Simulation summary

hcp Sc (space group P6_3/mmc); r²SCAN; magnetic moment: 0.7 μB/atom
Mg2Cd3TeS4 (space group Cm); r²SCAN+rVV10; magnetic moment: 0.0 μB/atom
BaMg4Tl2 (space group P4_2/mnm); r²SCAN; magnetic moment: 0.0 μB/atom
ScInTe3 (space group R3m); HSE; magnetic moment: 0.0 μB/atom
Ba2HfO4 (space group I4/mmm); B3LYP; magnetic moment: 0.0 μB/atom
Sc2HfO5 (space group Cmcm); r²SCAN; magnetic moment: 0.0 μB/atom
PdTe2 (space group P-3m1); vdW-DF3-opt2; magnetic moment: 0.0 μB/atom
Ti3Mn2Rh (space group P4/mmm); r²SCAN; magnetic moment: 0.1 μB/atom
Zr4SiN2 (space group Cmcm); r²SCAN; magnetic moment: 0.0 μB/atom
2H-YCuO2; r²SCANh; magnetic moment: 0.0 μB/atom
VIr3 (space group Pm-3m); r²SCAN; magnetic moment: 0.0 μB/atom
Pr4Te3Se (space group R-3m); r²SCAN+rVV10 (remark: 4f moments left out); magnetic moment: 0.0 μB/atom
ThSiO4 (space group P21/c); r²SCAN+rVV10; magnetic moment: 0.0 μB/atom
Sc2Au3Ga5 (space group Ibam); r²SCAN; magnetic moment: 0.0 μB/atom
Ag11V6O26 (space group P-1); r²SCAN+U; magnetic moment: 0.0 μB/atom
Na2MgSn2S6 (space group C2/m); r²SCAN+rVV10; magnetic moment: 0.0 μB/atom
GaSiO3 (space group C2/c); r²SCAN; magnetic moment: 0.0 μB/atom
Nb2Co3Ga2 (space group R3m); GGA-PBEsol; magnetic moment: 0.1 μB/atom
SrCaO2 (space group P4/mmm); r²SCAN0; magnetic moment: 0.0 μB/atom
Y3GeS2 (space group P-3m1); r²SCAN; magnetic moment: 0.0 μB/atom
Ca3YPt4 (space group Pm); r²SCAN; magnetic moment: 0.0 μB/atom
In5Te6 (space group R-3m); r²SCAN+rVV10; magnetic moment: 0.0 μB/atom
KAg2AsO4 (space group I-42m); r²SCAN+rVV10; magnetic moment: 0.0 μB/atom
LaWBO6 (space group P2_1); HSE; magnetic moment: 0.0 μB/atom
MgGa2S4 (space group I-4); r²SCAN+rVV10; magnetic moment: 0.0 μB/atom
Al8BiAs7 (space group F-43m); r²SCAN; magnetic moment: 0.0 μB/atom
BaMg2O3 (space group C2/m); r²SCAN; magnetic moment: 0.0 μB/atom
Hf3Co8Zn (space group R3m); r²SCAN; magnetic moment: 0.8 μB/atom
Zr2V3Fe (space group R-3m); r²SCAN; magnetic moment: 0.2 μB/atom
ScHf5N5 (space group C2/m); r²SCAN; magnetic moment: 0.0 μB/atom
Rb2Cd17 (space group R-3m); r²SCAN; magnetic moment: 0.0 μB/atom
NiTeO4 (space group P2/c); r²SCAN; magnetic moment: 0.0 μB/atom